| compound | space group | case | functional | remark | A_iso(¹⁷⁷Hf) [MHz] | ¹⁷⁷Hf dipolar HFC A_dip (A∥ = A_iso + 2A_dip) [MHz] |
|---|---|---|---|---|---|---|
| monoclinic hafnium oxide | P21/c | defect pair of Zr substituting for Hf and the O self-interstitial (Zr_Hf–O_i), charge -1, spin 1/2, about C1 symmetry, nucleus: Hf with 8 O at 2.05 to 2.32 Å, 2.18 Å from the atom with the most spin | PBEsol on HSE06 geometries | this charge is never the stable one; the isotropic part lacks core polarization | -16.3 | -0.51 |